Calculated properties

According to r2SCAN with HSE06 band edges, W_i in triclinic tungstic oxide (space group P-1) (at the chemical potential limit most favorable to the defect) (remark: further charges may be stable) has a formation energy with Fermi level at valence band top (charge +6) of -14.02 eV.
According to r2SCAN with HSE06 band edges, Ti on Al's site in kyanite (Al2SiO5) (space group P-1) (site 2i at 0.45 0.7 0.7, in the growth that favours it most) has a formation energy with Fermi level at valence band top (charge 0) of 0.54 eV.
At the r2SCAN with HSE06 band edges level, Nb_Zr in baddeleyite (zirconium oxide) (at the chemical potential limit most favorable to the defect) shows a formation energy with Fermi level at valence band top (charge +1) of -3.48 eV, a formation energy with Fermi level at valence band top (charge 0) of 0.45 eV and a formation energy with Fermi level at valence band top (charge -1) of 4.85 eV.
At the r2SCAN with HSE06 band edges level, interstitial Zr in Mg4ZrN4 (space group P-1) (in the growth that favours it most) (remark: further charges may be stable) shows a formation energy with Fermi level at valence band top (charge +4) of -3.10 eV, a formation energy with Fermi level at valence band top (charge +3) of -1.52 eV, a formation energy with Fermi level at valence band top (charge +2) of 0.13 eV, a formation energy with Fermi level at valence band top (charge +1) of 2.44 eV and a formation energy with Fermi level at valence band top (charge 0) of 4.82 eV.
At the r2SCAN with HSE06 band edges level, Cl_O in orthorhombic Cd2ZnO3 (space group Imm2) (Wyckoff site 2b, x = 0, y = 0.5, z = 0.72, growth conditions minimizing the defect formation energy) (remark: further charges may be stable; Its formation energy is below zero at every Fermi level, so either the crystal takes up this defect in bulk, or a competing phase that would limit it isn't listed) shows a formation energy with Fermi level at valence band top (charge +1) of -1.56 eV and a formation energy with Fermi level at valence band top (charge 0) of -0.31 eV.
According to r2SCAN with HSE06 band edges, Cl_O in tetragonal lithium metaborate (at the chemical potential limit most favorable to the defect) has a formation energy with Fermi level at valence band top (charge +1) of -0.79 eV.
At the r2SCAN+rVV10 with HSE06 band edges level, Nb_Mo in monoclinic zirconium(IV) molybdate (ZrMo2O8) (space group C2/m) (at the chemical potential limit most favorable to the defect) shows a formation energy with Fermi level at valence band top (charge +3) of -0.78 eV, a formation energy with Fermi level at valence band top (charge +2) of -0.33 eV, a formation energy with Fermi level at valence band top (charge 0) of 2.61 eV and a formation energy with Fermi level at valence band top (charge -1) of 3.71 eV.
According to r2SCAN+rVV10 with HSE06 band edges, K_Ba in monoclinic Ba2GaGeN (space group P21/m) (at (0.19, 0.25, 0.38), Wyckoff 2e, for the growth condition that minimizes the defect's E_f) has a formation energy with Fermi level at valence band top (charge 0) of 0.92 eV and a formation energy with Fermi level at valence band top (charge -1) of 0.93 eV.
According to r2SCAN with HSE06 band edges, V_As in monoclinic SrZn2(AsO4)2 (space group P21/c) (at (0.45, 0.7, 0.06), Wyckoff 4e, for the growth condition that minimizes the defect's E_f) has a formation energy with Fermi level at valence band top (charge +3) of 1.62 eV.
At the r2SCAN with HSE06 band edges level, Cl_O in rhombohedral TlCd(NO2)3 (space group R3) (Wyckoff site 9b, x = 0.0, y = 0.77, z = 0.29, at equilibrium with the host's decomposition phases) shows a formation energy with Fermi level at valence band top (charge +1) of 0.85 eV.
According to r2SCAN with HSE06 band edges, Cl_O in rhombohedral barium zirconium oxide (BaZrO3) (space group R-3c) (at the chemical potential limit most favorable to the defect) (remark: further charges may be stable) has a formation energy with Fermi level at valence band top (charge +1) of -1.50 eV.
According to r2SCAN with HSE06 band edges, a vanadium interstitial in orthorhombic Ba2VN3 (space group Cmce) (at the chemical potential limit most favorable to the defect) (remark: further charges may be stable) has a formation energy with Fermi level at valence band top (charge +5) of -3.27 eV, a formation energy with Fermi level at valence band top (charge +4) of -2.19 eV, a formation energy with Fermi level at valence band top (charge +3) of -1.40 eV and a formation energy with Fermi level at valence band top (charge +2) of -0.09 eV.
According to r2SCAN with HSE06 band edges, Cl_O in orthorhombic BaSr2O3 (space group Immm) (4j site at (0.5, 0, 0.18), most favorable growth conditions for the defect) (remark: further charges may be stable) has a formation energy with Fermi level at valence band top (charge +1) of -1.88 eV.
At the r2SCAN+rVV10 with HSE06 band edges level, interstitial V in VO(PO4) (space group P4/n) (in the growth that favours it most) (remark: further charges may be stable) shows a formation energy with Fermi level at valence band top (charge +1) of -0.56 eV.
According to r2SCAN with HSE06 band edges, O_i in monoclinic Ca2Ti3O8 (space group C2/m) (at the chemical potential limit most favorable to the defect) (remark: further charges may be stable) has a formation energy with Fermi level at valence band top (charge +3) of -1.34 eV and a formation energy with Fermi level at valence band top (charge +2) of -0.46 eV.
According to r2SCAN with HSE06 band edges, interstitial N in Ba5Si2N6 (space group P212121) (in equilibrium with the phases into which the crystal would decompose) has a formation energy with Fermi level at valence band top (charge +1) of 0.63 eV and a formation energy with Fermi level at valence band top (charge 0) of 1.49 eV.
At the r2SCAN+rVV10 with HSE06 band edges level, O on Te's site in Rb5LiO2Te (space group P4/mmm) (in the growth that favours it most) shows a formation energy with Fermi level at valence band top (charge +1) of 0.43 eV and a formation energy with Fermi level at valence band top (charge 0) of 1.04 eV.
At the r2SCAN with HSE06 band edges level, Mo_V in monoclinic V2O3(SeO4)2 (space group C2/c) (in equilibrium with the competing phases the host would decompose into) shows a formation energy with Fermi level at valence band top (charge +1) of -2.11 eV, a formation energy with Fermi level at valence band top (charge 0) of 0.80 eV and a formation energy with Fermi level at valence band top (charge -1) of 4.22 eV.
According to r2SCAN with HSE06 band edges, Pt on Pd's site in MgPd2PtO6 (space group Cmmm) (in equilibrium with the phases into which the crystal would decompose) (remark: further charges may be stable) has a formation energy with Fermi level at valence band top (charge 0) of 0.06 eV.
At the r2SCAN with HSE06 band edges level, Ga_i in beta-gallia (space group C2/m) (at the chemical potential limit most favorable to the defect) shows a formation energy with Fermi level at valence band top (charge +1) of 0.96 eV.
According to r2SCAN with HSE06 band edges, Bi_Ba in monoclinic Ba3Bi2(PO4)4 (space group C2/c) (at (0, 0.05, 0.25), Wyckoff 4e, for the growth condition that minimizes the defect's E_f) has a formation energy with Fermi level at valence band top (charge 0) of 1.10 eV.
At the r2SCAN with HSE06 band edges level, Ru on Ti's site in tetragonal BaTiO3 (space group P4mm) (in the growth that favours it most) (remark: By its imaginary polar vibration the perfect crystal would distort at 0 K, and these numbers are for the undistorted form) shows a formation energy with Fermi level at valence band top (charge +1) of -1.77 eV, a formation energy with Fermi level at valence band top (charge 0) of 0.23 eV, a formation energy with Fermi level at valence band top (charge -1) of 2.44 eV and a formation energy with Fermi level at valence band top (charge -2) of 4.84 eV.
According to r2SCAN with HSE06 band edges, Eu_Ba in orthorhombic Ba4B2ON4 (space group Cmce) (Wyckoff site 8f, x = 0, y = 0.19, z = 0.31, optimal growth conditions for forming this defect) (remark: further charges may be stable) has a formation energy with Fermi level at valence band top (charge +2) of -1.59 eV, a formation energy with Fermi level at valence band top (charge +1) of -1.36 eV, a formation energy with Fermi level at valence band top (charge 0) of 0.39 eV and a formation energy with Fermi level at valence band top (charge -1) of 4.22 eV.
At the r2SCAN with HSE06 band edges level, Fe_Ti in titanite (calcium titanosilicate) (space group C2/c) (at the chemical potential limit most favorable to the defect) (remark: further charges may be stable) shows a formation energy with Fermi level at valence band top (charge +1) of -0.91 eV and a formation energy with Fermi level at valence band top (charge 0) of 0.64 eV.